Calculated properties

Task: estimate the r2SCAN+rVV10 result for the etch step (*Ge)2GeF2 → the surface without it + GeF2(g) (GeF2 leaving; once the site has reacted with 1 HF) on Ge(111) with a monolayer of H (one on each outermost Ge atom) (1.25 nm² cell) (remark: the saddle covers only part of the step; the saddle may be that of another motion).
Answer: Ge-Ge distance at the transition state (a bond that the reaction breaks, shorter of two) 2.97 Å and Ge-Ge distance at the transition state (a bond that the reaction breaks, longer of two) 3.61 Å